DFT results

| Formula | Symmetry | Case | Method | Remark | Result |
|---|---|---|---|---|---|
| O1-NiO2 | P-3m1 | sheet, 4 layers | PBE+D3(BJ) | doubtful | harmonic average of the effective mass of holes over crystal directions 2.999 m₀ |
| ordered Hf0.5Zr0.5SnSe4 | C2, No. 5 | - | GGA-PBE | doubtful | harmonic average of the effective mass of holes over crystal directions 0.646 m₀ |
| ordered NaTa0.25Nb0.75O3 | Im-3m, No. 229 | - | DFT-LDA | doubtful | harmonic average of the effective mass of holes over crystal directions 1.569 m₀ |
| ordered Mg0.2Zn0.6Cd0.2O | Cm, No. 8 | - | GGA-PBEsol | - | harmonic average of the effective mass of holes over crystal directions 0.429 m₀; energy relative to the composition-weighted average of MgZn4O5 and MgCd4O5 in their Cm forms 7.325 meV atom⁻¹ |
| ordered ZnSnAs0.5P1.5 | C2, No. 5 | - | GGA-PBEsol | - | harmonic average of the effective mass of holes over crystal directions 0.143 m₀; highest Γ-point phonon frequency of the simulation cell 339.4 1/cm; energy relative to the composition-weighted average of ZnSnAs2 and ZnSnP2 in their I-42d forms 2.387 meV atom⁻¹ |
| PbF4 | I4/mmm | sheet, 3 layers | r2SCAN+rVV10 | doubtful | harmonic average of the effective mass of holes over crystal directions 7.698 m₀ |
| AuGaO3 | Cc, No. 9 | - | PBE+D3(BJ) | - | harmonic average of the effective mass of holes over crystal directions 1.366 m₀ |
| LaLuY2O6 | Pm, No. 6 | - | GGA-PBEsol | doubtful | harmonic average of the effective mass of holes over crystal directions 1.069 m₀ |
| 2H-tin disulfide | - | 2D form, N = 4 layers | PBEsol+D3(BJ) | - | harmonic average of the effective mass of holes over crystal directions 1.376 m₀ |
| Cs2InAlBr2Cl4 | I4/mmm | - | GGA-PBE | - | harmonic average of the effective mass of holes over crystal directions 0.928 m₀; highest Γ-point phonon frequency of the simulation cell 326.0 1/cm |
| A-type lutetium oxide | P-3m1, No. 164 | - | vdW-DF-C09 | - | harmonic average of the effective mass of holes over crystal directions 0.849 m₀ |
| AlN (aluminum nitride) | F-43m, No. 216 | - | DFT-LDA | - | harmonic average of the effective mass of holes over crystal directions 0.657 m₀ |
| Ga4AlP5 | Imm2 | - | revPBE | - | harmonic average of the effective mass of holes over crystal directions 0.238 m₀ |
| ordered Sn0.25Ge0.25Si0.5O2 | P-1, No. 2 | - | GGA-PBE | - | harmonic average of the effective mass of holes over crystal directions 1.485 m₀; energy relative to the composition-weighted average of GeSiO4 and SnSiO4 in their P21/c forms 18.19 meV atom⁻¹ |
| LiSr3AsO6 | R-3c | - | GGA-PBEsol | - | harmonic average of the effective mass of holes over crystal directions 1.984 m₀; isotropic shear modulus μ (Hill approximation) 59.71 GPa; Young's modulus (Voigt–Reuss–Hill average) 151.4 GPa; elastic constant C11 213.1 GPa; elastic constant C12 82.28 GPa; elastic constant C13 49.82 GPa |
| Cd8Zn3HgS2Se10 | P1, No. 1 | - | r²SCAN | - | harmonic average of the effective mass of holes over crystal directions 0.273 m₀; energy relative to the composition-weighted average of Cd4Hg2SSe5 and Cd4Zn2SSe5 in their Cm forms -0.426 meV atom⁻¹ |